{"compound": "a 4-atom Mo cluster on bare cubic TaN(100), distorted", "system": "unreacted with the surface", "method": "r²SCAN+rVV10", "remark": "this method missed its lab check; rests on an intact structure that is metastable against reacting with the surface; the program warned about an electronic state; the slab's magnetism may be an artefact; a soft, vacancy-free slab, unlike the real crystal", "energy of the heaped or upright form less the flat-lying form [eV]": 2.06}
{"compound": "cluster of 4 W atoms on freestanding single-layer MoS2 with one S vacancy per 16 top-layer S sites", "system": "no chemical reaction with the support", "method": "r²SCAN+rVV10", "remark": "this method missed its lab check; rests on an intact structure that is metastable against reacting with the surface; the flat form isn't level", "energy of the heaped or upright form less the flat-lying form [eV]": -0.69}
{"compound": "clean m-HfO2(-111) surface with an adsorbed Bi_4 cluster", "system": "no chemical reaction with the support", "method": "r²SCAN+rVV10", "remark": "this method missed its lab check", "energy of the heaped or upright form less the flat-lying form [eV]": -0.78}
{"compound": "Cu_2/F-TiN(111) (full F layer on the next N sites)", "system": "no chemical reaction with the support", "method": "DFT-PBEsol", "remark": "the same calculation in r2SCAN+rVV10 missed its lab check; an idealized termination", "energy of the heaped or upright form less the flat-lying form [eV]": -0.24}
{"compound": "adsorbed ruthenium cluster of 4 atoms on clean TaC(100)", "system": "no chemical reaction with the support", "method": "RPBE", "remark": "the same calculation in r2SCAN+rVV10 missed its lab check; its magnetic state differs between methods", "energy of the heaped or upright form less the flat-lying form [eV]": 0.69}
{"compound": "In3 cluster adsorbed on clean alpha-Al2O3(0001)", "system": "no chemical reaction with the support", "method": "r²SCAN+rVV10", "remark": "this method missed its lab check; the heaped form may be barely stable, or a saddle; the flat form isn't level", "energy of the heaped or upright form less the flat-lying form [eV]": 0.97}
{"compound": "Rh2 cluster on Ru(0001)", "system": "no chemical reaction with the support", "method": "r²SCAN+rVV10", "remark": "this method missed its lab check", "energy of the heaped or upright form less the flat-lying form [eV]": 3.05}
{"compound": "a 4-atom Ru cluster on bare β-Si3N4(0001)", "system": "unreacted with the surface", "method": "rev-vdW-DF2", "remark": "the same calculation in r2SCAN+rVV10 missed its lab check; the surface is metastable, as it has a lower form", "energy of the heaped or upright form less the flat-lying form [eV]": 0.79}
{"compound": "a 6-atom Pd cluster on Ta(110)", "system": "unreacted with the surface", "method": "r²SCAN+rVV10", "remark": "this method missed its lab check", "energy of the heaped or upright form less the flat-lying form [eV]": 2.29}
{"compound": "adsorbed cobalt cluster of 4 atoms on clean RuO2(110)", "system": "no chemical reaction with the support", "method": "DFT-PBEsol", "remark": "the same calculation in r2SCAN+rVV10 missed its lab check; the slab's magnetism may be an artefact", "energy of the heaped or upright form less the flat-lying form [eV]": 0.58}
{"compound": "a 5-atom Mo cluster on bare C54-TiSi2(001)", "system": "unreacted with the surface", "method": "DFT-PBEsol", "remark": "the same calculation in r2SCAN+rVV10 missed its lab check; rests on an intact structure that is metastable against reacting with the surface; the thin slab distorts; the surface is metastable, as it has a lower form", "energy of the heaped or upright form less the flat-lying form [eV]": -0.29}
{"compound": "a 5-atom In cluster on α-cristobalite SiO2(101) with 4.9 F per nm²", "system": "unreacted with the surface", "method": "r²SCAN+rVV10", "remark": "this method missed its lab check", "energy of the heaped or upright form less the flat-lying form [eV]": -0.02}
{"compound": "Cu cluster with 3 atoms on H-covered Si(111), at one H per top Si atom", "system": "no chemical reaction with the support", "method": "rev-vdW-DF2", "remark": "the same calculation in r2SCAN+rVV10 missed its lab check; rests on an intact structure that is metastable against reacting with the surface", "energy of the heaped or upright form less the flat-lying form [eV]": 0.05}
{"compound": "Cu_5 on W(110)-(2×1)-O (0.5 ML, threefold hollow sites)", "system": "no chemical reaction with the support", "method": "DFT-PBEsol", "remark": "the same calculation in r2SCAN+rVV10 missed its lab check; a larger cell may hold a lower, longer shape; rests on an intact structure that is metastable against reacting with the surface", "energy of the heaped or upright form less the flat-lying form [eV]": 0.16}
{"compound": "Au4 cluster on Ti(0001)", "system": "no chemical reaction with the support", "method": "RPBE", "remark": "the same calculation in r2SCAN+rVV10 missed its lab check; the slab's magnetism may be an artefact", "energy of the heaped or upright form less the flat-lying form [eV]": 1.71}
{"compound": "2-atom Ir nanocluster on a bare rutile TiO2(110) support", "system": "no chemical reaction with the support", "method": "DFT-PBEsol", "remark": "the same calculation in r2SCAN+rVV10 missed its lab check; depends on the slab's thickness", "energy of the heaped or upright form less the flat-lying form [eV]": 1.72}